DFT-HSE06 predicts that Ba₂HfO₄ in No. 139 has a computed E_gap of 4.86 eV. DFT-HSE06 gives Na₂SiSe₃ in No. 36 ((001) plane strained biaxially by +0.5%) a computed E_gap of 3.16 eV. DFT-HSE06 predicts that CsIBr₆ in No. 148 has a computed E_gap of 2.62 eV. DFT-HSE06 gives tetragonal Sr₃Ru₂O₇ (shear strain of +1.8% between the [110] and [001] directions) a computed E_gap of 0.00 eV. mBJ predicts that Ca3MgW4O16 in C2 has a computed E_gap of 4.39 eV. DD-RSH-CAM predicts that C2H8Cl2N4Te2Zn in P-1 has a computed E_gap of 5.10 eV. DFT-HSE06 predicts that UPd₂Sn₃ in No. 191 (remark: not the ground state) has a computed E_gap of 0.00 eV. DFT-HSE06 gives Ca₃FeNb₂O₉ in No. 164 (at a pressure of 12 GPa) (remark: doubtful: a missing or small moment may come from starting with too little spin, or none) a computed E_gap of 2.02 eV.